formula	symmetry	system	functional	remark	result
Sc$_3$Si	P4$_2$/n, no. 86	(110) surface, Sc termination above Sc and Si	r2SCAN meta-GGA	-	outward relaxation of surface Sc atoms relative to the slab center -0.14 Å
Bi$_3$SbO$_7$	P$\bar{1}$, no. 2	neutral oxygen vacancy, 2i, frac. coords. 0.27 0.05 0.94, μ_O at the O-rich limit	r2SCAN meta-GGA	-	unrelaxed formation energy E$_f$ 3.71 eV; change in total magnetization 0.0 μB
double perovskite strontium aluminum niobate	-	oxygen vacancy	r2SCAN with HSE06 band edges	-	double donor level (2+/+) above E$_v$ 3.22 eV; double donor level (2+/+) below E$_c$ 1.30 eV; donor level (+/0) above E$_v$ 3.93 eV; donor ionization energy (+/0) 0.59 eV; acceptor ionization energy (0/−) 4.17 eV; acceptor level (0/−) below E$_c$ 0.34 eV
Sr$_2$ZnN$_2$	I4/mmm, no. 139	electron trapped by its own lattice distortion	r2SCAN meta-GGA	no self-trapped carrier was found	polaron stabilization energy 0.00 eV